First-principles data

Q: What does r²SCAN give for the (20-1) surface plane of Ni7Si3 (space group C2/m, no. 12) (no spin)?
A: The work function is 4.93 eV.